β-Si₃N₄ (P6₃/m, hexagonal), Va_N–B_Si center, on the N site with 3 Si neighbours at a mean 1.73 Å, net spin 0 μB at charge +2 and 1 μB at charge +1 by DD-r2SCAN (remark: one charge is never the lowest (negative U); such values missed their lab check) => reorganisation energy λ for q = +2, starting at the q = +1 equilibrium geometry 1.98 eV, electron–phonon coupling strength (Huang–Rhys factor) in charge state +2, from the geometry of charge state +1 61, accepting-mode phonon energy ħΩ for charge state +2, along the +2/+1 configuration coordinate 30 meV, reorganisation energy λ for q = +1, starting at the q = +2 equilibrium geometry 2.26 eV, electron–phonon coupling strength (Huang–Rhys factor) in charge state +1, from the geometry of charge state +2 55, accepting-mode phonon energy ħΩ for charge state +1, along the +2/+1 configuration coordinate 38 meV
rutile SnO₂, S_O center, net spin 0 μB at charge +2 and 1 μB at charge +1, in a metastable form at charge +2 by DD-r2SCAN (remark: one charge is never the lowest (negative U); a lower electronic state was found; such values missed their lab check) => reorganisation energy λ for q = +2, starting at the q = +1 equilibrium geometry 2.28 eV